Mg$_{2}$Cu$_{2}$ZnGe (C2/m, No. 12), (20-1) surface plane / RPBE (remark: relaxed again to a volume 8% larger than its try's) / H adsorption energy (RPBE): 0.19 eV / CH$_{3}$ adsorption energy (RPBE): 0.98 eV / energy of adsorption of H minus that of CH$_{3}$ using the Hammer–Hansen–Nørskov revised PBE (RPBE) functional: -0.79 eV
NbGa$_{2}$ (I4$_{1}$/amd, No. 141), (116) surface plane / RPBE / H adsorption energy (RPBE): -0.23 eV / N adsorption energy (RPBE): -0.71 eV / RPBE adsorption energy of H relative to that of N: 0.48 eV